When PtCu3 [Cmmm] is calculated with optPBE-vdW, the lowest optical-branch frequency at the BZ center (negative for an imaginary mode) is 75.69 cm-1. When caesium hexachlorogermanate [Fm-3m] is calculated with PBEsol, the highest zone-center phonon frequency of the computed cell is 295.2 cm-1. We ran PBEsol on La3TeS2 [P-3m1] and found that its B0 is 78 GPa. We ran PBEsol on Ta3AlC2 [P63/mmc] (+1.5% axial strain in the [1-100] direction) (remark: without LO-TO splitting) and found that its highest optical phonon frequency at Γ is 700 cm-1. We ran r2SCAN on TaTiW2 [Imm2] and found that its intrinsic resistivity at 300 K is 15.7 μΩ cm. When AgHfZn4 [P6/mmm] is calculated with LDA, the E_form is -0.17 eV per atom. When Sn3Si2Ge [Imm2] (-0.5% (001) biaxial strain) is calculated with PET-OMat-S+D3(BJ) (machine-learned potential), the strain-induced change in total energy is 0.354 meV per atom and the ⟨σ∥⟩ (tension positive) is -0.435 GPa. We ran PBEsol on CsRb2TaPo4 [I-42m] and found that its mean atomic volume is 45.1 Å3/atom.